Calculated properties

Within MGGAC, the neutral nickel vacancy (VNi) in Pd3NiSi4 in Pm (32-atom host supercell) is found to have an average DOS within approximately ±0.4 eV of the Fermi level of 0.268 states/eV per atom.

Within BLYP, L12 VCo3 is found to have an average DOS within approximately ±0.4 eV of the Fermi level of 0.986 states/eV per atom.

Cadmium replacing gallium (CdGa) in HfZn3Ga3 in R-3m (1 of 12 replaced) was studied in DFT-PBEsol, where its average DOS within approximately ±0.4 eV of the Fermi level equals 0.337 states/eV per atom.

Cu substituting for Co in V3Co in Pm-3n (1 in 8) was studied in BEEF-vdW, where its average DOS within approximately ±0.4 eV of the Fermi level equals 1.188 states/eV per atom.

Within DFT-PBEsol, tin replacing iridium (SnIr) (site 2 of 4) in monoclinic barium iridate in C2/m (1 of 6 replaced) is found to have an average DOS within approximately ±0.4 eV of the Fermi level of 0.446 states/eV per atom, a spin polarisation of the electronic states near the Fermi level of -9.91 %, a net μ_spin per cell of 2.181 μ_B and a largest atomic spin magnetic moment of 0.282 μ_B.

Within rMS-RPBEl, W substituting for Nb in YNb2Pd9 in P4/mmm (1 in 8) is found to have an average DOS within approximately ±0.4 eV of the Fermi level of 0.871 states/eV per atom.

Within DFT-r2SCAN, nickel replacing platinum (NiPt) in HfRhPtZn in I-4m2 (1 of 8 replaced) is found to have an average DOS within approximately ±0.4 eV of the Fermi level of 0.292 states/eV per atom.

Within DFT-r2SCAN, RhPt6Au in P4/mmm is found to have an average DOS within approximately ±0.4 eV of the Fermi level of 1.425 states/eV per atom.

Rh substituting for Co in Heusler Co2MnGa in Fm-3m (1 in 16) was studied in DFT-PBEsol, where its average DOS within approximately ±0.4 eV of the Fermi level equals 0.681 states/eV per atom, its spin polarisation of the electronic states near the Fermi level equals 60.01 %, its net μ_spin per cell equals 32.6 μ_B and its largest atomic spin magnetic moment equals 2.698 μ_B.

L12 VRh3 was studied in HSE12, where its average DOS within approximately ±0.4 eV of the Fermi level equals 0.359 states/eV per atom.

A neutral Pt-on-Ni antisite (next to 4 Fe, 2 Ni, 2 Pd and 4 Pt) in Fe3Pt4PdNi4 in Pm (24-atom cell) was studied in HSE12s (remark: doubtful: the cells may be in different spin or electronic states, so their differences needn't come from the stated change), where its average DOS within approximately ±0.4 eV of the Fermi level equals 0.253 states/eV per atom, its spin polarisation of the electronic states near the Fermi level equals -25.40 %, its net μ_spin per cell equals 32.99 μ_B and its largest atomic spin magnetic moment equals 3.831 μ_B.

Within DFT-HSE06, In3Ga2Te5 in C2/m is found to have an average DOS within approximately ±0.4 eV of the Fermi level of 0.362 states/eV per atom.

Within r2SCAN+SOC, a neutral C vacancy (site 2 of 3) in Hf4MoC5 in R-3m (30-atom cell) is found to have an average DOS within approximately ±0.4 eV of the Fermi level of 0.274 states/eV per atom.

Zr4Ir3Co in Pm was studied in r2SCAN+rVV10, where its average DOS within approximately ±0.4 eV of the Fermi level equals 0.625 states/eV per atom.

Ag substituting for Ni (9-fold site) in GdNiZn in P31m (1 in 9) was studied in HSEsol, where its average DOS within approximately ±0.4 eV of the Fermi level equals 0.530 states/eV per atom, its spin polarisation of the electronic states near the Fermi level equals 7.54 %, its net μ_spin per cell equals 66.67 μ_B and its largest atomic spin magnetic moment equals 7.170 μ_B.

Sn4Si4CGe7 in Pm was studied in rMS-RPBEl, where its average DOS within approximately ±0.4 eV of the Fermi level equals 0.071 states/eV per atom.

A neutral Cu interstitial in Ca2CuZn4Ge3 in P-4m2 (30-atom cell) was studied in DFT-PBEsol, where its average DOS within approximately ±0.4 eV of the Fermi level equals 0.243 states/eV per atom.

Within DFT (LDA), gallium replacing silicon (GaSi) (site 2 of 2) in MoSi3C4 in Pmm2 (dopant: Ga, 16.7%) is found to have an average DOS within approximately ±0.4 eV of the Fermi level of 0.350 states/eV per atom.

Lu substituting for Y in Y3Pt2Au3 in P31m (1 in 9) was studied in AM05+U, where its average DOS within approximately ±0.4 eV of the Fermi level equals 0.553 states/eV per atom.

Within DFT-PBEsol, Li2NiO6I in R3 is found to have an average DOS within approximately ±0.4 eV of the Fermi level of 0.291 states/eV per atom, a spin polarisation of the electronic states near the Fermi level of 58.12 % and a largest atomic spin magnetic moment of 0.678 μ_B.

Within DFT-HSE06, a neutral Nb-on-Mo antisite (next to 8 Mo) in Ti2NbMo5 in I4/mmm (32-atom cell) is found to have an average DOS within approximately ±0.4 eV of the Fermi level of 0.902 states/eV per atom.

A neutral Ti vacancy in TiNbW4N6 in Pmm2 (48-atom cell) was studied in vdW-DF-cx, where its average DOS within approximately ±0.4 eV of the Fermi level equals 0.365 states/eV per atom.

Arsenic replacing tin (AsSn) in CaIrGaSn in Cmc2_1 (1 of 8 replaced) was studied in DFT-PBEsol, where its average DOS within approximately ±0.4 eV of the Fermi level equals 0.442 states/eV per atom.

Within DFT-HSE06, hafnium replacing molybdenum (HfMo) in Ti2MoPd in P4/mmm (1 of 8 replaced) is found to have an average DOS within approximately ±0.4 eV of the Fermi level of 0.503 states/eV per atom.